(101)-oriented alpha-cristobalite SiO₂ with a silanol number of 4.9 OH/nm2 (all single silanols), reaction O-H* + SiH3Me → O-SiH2Me* + H2 (first ligand exchange), simulation cell of area 1.63 nm² | HSE06-D3(BJ)//r²SCAN+rVV10 with a CCSD(T) cluster correction (remark: r2SCAN+rVV10 missed its lab check on barriers) | activation barrier (from the adsorbed state): 1.81 eV | transition-state energy (relative to the separated reactants): 1.46 eV | reverse barrier (from the adsorbed products): 2.54 eV | overall barrier (largest rise from any state to a later one, desorption included): 1.81 eV
otherwise H-passivated Ge(001)-2×1 surface with Si as the topmost atomic layer, reaction Cl* + H* → HCl(g) (recombinative desorption) at the two atoms of one dimer (Si-Cl and Si-H), surface supercell of 2.56 nm² | HSE06-D3(BJ)//r²SCAN+rVV10 (remark: r2SCAN+rVV10 missed its lab check on barriers; no saddle was found) | activation barrier: 2.95 eV
fluorinated α-Al₂O₃(0001) with 10.2×10¹⁴ F/cm², ligand transfer F* + Sn(acac)2 → acac* + SnF(acac), which hands acac to a top Al atom (originally bonded to 2 O and 2 F), cell area 1.37 nm² | ωB97M-V//r²SCAN+rVV10 (remark: r2SCAN+rVV10 missed its lab check on barriers; a lower path may exist; the saddle covers only part of the step; the saddle may be that of another motion; the starting site has a lower form) | activation barrier (from the adsorbed state): 0.14 eV | transition-state energy (relative to the separated reactants): -0.41 eV | reverse barrier (from the adsorbed products): 2.10 eV
Si(100)-(2×1), with one H on each dimer atom, reaction Si-H* + SiH(NMe2)3 → Si-NMe2* + SiH2(NMe2)2 (ligand's swap with surface hydrogen), 1.18 nm² cell | rev-vdW-DF2//r²SCAN+rVV10 (remark: not checked against measurements) | activation barrier (from the adsorbed state): 1.11 eV | transition-state energy (relative to the separated reactants): 0.53 eV | reverse barrier (from the adsorbed products): 0.81 eV | overall barrier (largest rise from any state to a later one, desorption included): 1.11 eV
pristine GaAs(001) c(4×4)β, reaction Sb(CH3)3(g) → Sb(CH3)2* + CH3* (dissociative adsorption) at the two atoms of one dimer (bare As and bare As), middle dimer of the dimer group, 1.28 nm² slab cell | r²SCAN+rVV10 (remark: this method missed its lab check on barriers; one fragment hasn't reached its own site) | activation barrier (from the adsorbed state): 2.32 eV | transition-state energy (relative to the separated reactants): 1.80 eV | overall barrier (largest rise from any state to a later one): 2.32 eV
Ag(111) surface, no adsorbates or surface termination groups, reaction H2O → OH* + H* (dissociative adsorption), surface supercell of 1.15 nm² | RPBE//r²SCAN+rVV10 (remark: r2SCAN+rVV10 missed its lab check on barriers) | activation barrier (from the adsorbed state): 1.94 eV | transition-state energy (relative to the separated reactants): 2.00 eV | reverse barrier: 0.35 eV | overall barrier (largest rise from any state to a later one): 2.00 eV
β-phase ZrF₄(1̄11), ligand transfer F* + Al(CH3)3 → CH3* + AlF(CH3)2, which hands CH3 to a top Zr atom (originally bonded to 6 F), cell area 1.80 nm² | r²SCAN+rVV10 (remark: this method missed its lab check on barriers; a higher saddle may lie on the way; a lower path may exist) | activation barrier (from the adsorbed state): 0.30 eV | transition-state energy (relative to the separated reactants): -0.53 eV | reverse barrier (from the adsorbed products): 0.71 eV
Cl-covered Ge(001)-2×1, reaction GeH4(g) + Cl* → GeH3* + HCl(g) (exchange with a surface group; the two bonds swap partners) at a surface Ge atom, 2.56 nm² cell | RPBE//r²SCAN+rVV10 (remark: not checked against measurements) | activation barrier (from the adsorbed state): 1.86 eV | transition-state energy (relative to the separated reactants): 2.06 eV | reverse barrier (from the adsorbed products): 1.27 eV | overall barrier (largest rise from any state to a later one, desorption included): 2.06 eV
otherwise H-covered 4H-SiC(11-20), reaction AlCl3(g) → AlCl2* + Cl* (dissociative adsorption; AlCl2 goes to the C atom and Cl to the Si atom) at two bonded surface atoms (bare Si and bare C), 1.07 nm² cell | HSE06-D3(BJ)//r²SCAN+rVV10 (remark: r2SCAN+rVV10 missed its lab check on barriers; a higher saddle may lie on the way; the saddle covers only a later part of the step) | activation barrier (from the start of the path): 0.00 eV | transition-state energy (relative to the separated reactants): -3.25 eV
β-Si₃N₄(0001) surface with 6.0 OH groups and 6.0 NH groups per nm², etch step (*N)2(*NH)SiF + HF(g) → (*N)(*NH)SiF2 + *NH (HF breaking the Si-N back bond (to *N), with a neighbouring group of the surface as the proton's relay), in-plane cell area of 1.50 nm² | r²SCAN+rVV10 (remark: this method missed its lab check on barriers; a higher saddle may lie on the way; a lower path may exist; the surface is metastable, as it has a lower form) | activation barrier (from the adsorbed state): 2.17 eV | transition-state energy (relative to the separated reactants): 1.55 eV | reverse barrier: 1.45 eV
otherwise clean InN(11-20), reaction H2(g) + Cl* → H* + HCl(g) (exchange with a surface group; the molecule's H atom bonds to the surface group's Cl atom, and the rest of the molecule stays on the surface) at a surface In atom, a neighbouring N bears H, 1.40 nm² cell | rev-vdW-DF2//r²SCAN+rVV10 (remark: not checked against measurements; the saddle covers only part of the step) | activation barrier (from the adsorbed state): 0.69 eV | transition-state energy (relative to the separated reactants): 0.59 eV | overall barrier (largest rise from any state to a later one, desorption included): 1.28 eV
amorphous ZrSiO4, reaction Si-O + NH3 → Si-NH2 + H-O of one molecule with one Si-O bond, mean over 3 typical bonds | r²SCAN on r²SCAN+rVV10 geometries (remark: barely checked against measurements; a learned potential made the glass; probably about 0.2 eV too low, to judge by coupled cluster on molecules; the search is unsure in glasses with a metal; includes the molecule's move from another atom, where it may react more easily; at some sites a higher saddle may lie on the way) | activation barrier (from the molecule's lowest state beside the bond): 2.78 eV